DFT results

## Au2Ca4N (I4/mmm, #139)
r2SCAN results
interband ε2 at 3 eV: 3.7
interband ε2 at 5 eV: 6.2